Ag (silver), Sb at a substitutional site by r2SCAN (remark: the same calculation in PBEsol missed its lab check) → principal value of the isotropic elastic dipole tensor, P (positive = expansive) 5.1 eV
B2 RuAl in Pm-3m, Ag on Al's site by r2SCAN (remark: not checked against measurements) → principal value of the isotropic elastic dipole tensor, P (positive = expansive) 6.0 eV
TiN (titanium nitride), Ir at the Ti position by PBEsol (remark: not checked against measurements) → principal value of the isotropic elastic dipole tensor, P (positive = expansive) 3.8 eV
zinc-blende SiGe, B at the Ge position, ordered alloy, lowest-energy configuration for each charge state by DD-r2SCAN (remark: not checked against measurements) → diagonal component of the isotropic elastic dipole tensor, P_11 = P_22 = P_33 (charge state -1, E_F at VBM, positive for lattice expansion) -11.7 eV
Ni (nickel), monovacancy, minimum-energy geometry along the jump path by RPBE (remark: this method missed its lab check) → principal value of the isotropic elastic dipole tensor, P (positive = expansive) -4.3 eV
rock-salt TiC in Fm-3m, Si on C's site by RPBE (remark: not checked against measurements) → principal value of the isotropic elastic dipole tensor, P (positive = expansive) 17.1 eV
Cu (copper), Ge at a substitutional site by r2SCAN (remark: the same calculation in PBEsol missed its lab check) → principal value of the isotropic elastic dipole tensor, P (positive = expansive) 3.7 eV
C in Fd-3m, Mn on C's site, in its lowest form at each charge by r2SCAN → diagonal component of the isotropic elastic dipole tensor, P_11 = P_22 = P_33 (charge state +1, E_F at VBM, positive for lattice expansion) 25.7 eV
Si (silicon), Pt at a substitutional site, minimum-energy configuration at every charge state by r2SCAN → diagonal component of the isotropic elastic dipole tensor, P_11 = P_22 = P_33 (charge state +2, E_F at VBM, positive for lattice expansion) -0.4 eV
MgO in Fm-3m, Fe on Mg's site, in its lowest form at each charge by DD-r2SCAN (remark: the supercell may bias an open shell's anisotropy; not checked against measurements) → diagonal component of the isotropic elastic dipole tensor, P_11 = P_22 = P_33 (charge state +1, E_F at VBM, positive for lattice expansion) 0.6 eV
NiSi2 (nickel disilicide) in #225, In at the Ni position by r2SCAN (remark: not checked against measurements) → principal value of the isotropic elastic dipole tensor, P (positive = expansive) 27.3 eV
AlAs (aluminum arsenide), H–Si complex (H_i–Si_Al), minimum-energy configuration at every charge state by HSE06 (remark: not checked against measurements) → diagonal component of the isotropic elastic dipole tensor, P_11 = P_22 = P_33 (charge state 0, positive for lattice expansion) -1.2 eV
zinc-blende GaAs in F-43m, Ti on Ga's site, in its lowest form at each charge by r2SCAN → diagonal component of the isotropic elastic dipole tensor, P_11 = P_22 = P_33 (charge state -1, E_F at VBM, positive for lattice expansion) 3.2 eV
GaP (gallium phosphide), Zn at the Ga position, minimum-energy configuration at every charge state by r2SCAN (remark: not checked against measurements) → diagonal component of the isotropic elastic dipole tensor, P_11 = P_22 = P_33 (charge state -1, E_F at VBM, positive for lattice expansion) -0.7 eV
Rh (rhodium), Pd at a substitutional site by r2SCAN (remark: the same calculation in PBEsol missed its lab check) → principal value of the isotropic elastic dipole tensor, P (positive = expansive) 2.0 eV
Ge (germanium), Zn in an interstitial position, minimum-energy geometry along the jump path by r2SCAN (remark: this method missed its lab check) → diagonal component of the isotropic elastic dipole tensor, P_11 = P_22 = P_33 (charge state +2, E_F at VBM, positive for lattice expansion) 7.8 eV
BN in F-43m, Be on B's site, in its lowest form at each charge by r2SCAN (remark: not checked against measurements) → diagonal component of the isotropic elastic dipole tensor, P_11 = P_22 = P_33 (charge state -1, E_F at VBM, positive for lattice expansion) 6.6 eV
W (tungsten), Au at a substitutional site by PBEsol (remark: this method missed its lab check) → principal value of the isotropic elastic dipole tensor, P (positive = expansive) 2.7 eV
L12 scandium trialuminide, Ag at the Sc position by r2SCAN (remark: not checked against measurements) → principal value of the isotropic elastic dipole tensor, P (positive = expansive) 0.2 eV
B2 nickel monoaluminide, Cd at the Ni position by RPBE (remark: not checked against measurements) → principal value of the isotropic elastic dipole tensor, P (positive = expansive) 11.5 eV
Ir (iridium), Mn at a substitutional site by PBEsol (remark: this method missed its lab check) → principal value of the isotropic elastic dipole tensor, P (positive = expansive) -5.6 eV
Pt (platinum), Hf at a substitutional site by PBEsol (remark: this method missed its lab check) → principal value of the isotropic elastic dipole tensor, P (positive = expansive) 6.3 eV